Computed values

At the r²SCAN level, anti-CdI2-type OTi2 shows a theoretical band gap of 0.00 eV. At the r²SCAN0 level, GaLuO4Zn (#160) shows a theoretical band gap of 5.24 eV.